DFT results

HSE06 predicts that the Sn–Cu complex (Sn_Si–Cu_i) in low quartz (SiO2) (charge 0, spin 1/2, about C1 symmetry, nucleus: Cu with 3 O at 1.97 to 2.05 Å, part of the defect, 3.0 Å from the atom with the most spin) (remark: transition-metal guests' couplings missed their lab check; this charge is never the stable one) has a Fermi contact contribution to the ⁶³Cu hyperfine coupling of -20.8 MHz and an axial hyperfine parameter b of copper-63 (A∥ = a_iso + 2b) of -4.29 MHz.
PBEsol on HSE06 geometries predicts that the Ba–Cu complex (Ba_Hf–Cu_i) in monoclinic HfO2 (P21/c, monoclinic) (charge +1, spin 1, about C1 symmetry, nucleus: Cu with 4 O at 1.90 to 1.93 Å and 2 Hf at 2.55 to 2.56 Å, part of the defect and with the most spin) (remark: transition-metal guests' couplings missed their lab check; much of the isotropic part may be the PAW potential's error; the orbital term is left out, and may be large) has a Fermi contact contribution to the ⁶³Cu hyperfine coupling of -120 MHz.